DFT results

r²SCAN gives monoclinic Li<sub>2</sub>In<sub>4</sub>Bi<sub>2</sub>SeS<sub>3</sub> (C2) a B<sub>0</sub> of 36 GPa.
r²SCAN gives MgCd3Se2Te2 (Cm) a B<sub>0</sub> of 45 GPa.